First-principles data

When Fe2Ga [P-3m1] is calculated with DFT-r2SCAN, the theoretical electronic band gap is 0.0 eV. When Pb3Ac5Ge [No. 193] is calculated with DFT-r2SCAN, the bulk modulus K is 39 GPa. We ran DFT-r2SCAN on Mo3Ti2HfSi12 [No. 21] and found that its bulk modulus K is 181 GPa. We ran DFT-r2SCAN on Ti4Mg3N7 [No. 12] and found that its bulk modulus K is 231 GPa.